First-principles data

[BEEF-vdW] HfPtSe2Te2 (P-3m1), S substituting for Te, 1 in 8: density of states within about 0.4 eV of the Fermi level = 0.183 states/eV per atom